First-principles data

## amorphous indium hafnium oxide (In:Hf = 5:1 in atomic ratio) with interstitial hydrogen, Fermi level at the conduction band edge, relative to ½H₂
HISS results
remark: a learned potential made the glass; not checked against measurements
standard deviation over samples of the formation energy at the most stable site (charge +1): 0.17 eV
standard deviation over samples of the formation energy at the most stable site (charge -1, counting only the hydride at -1): 0.16 eV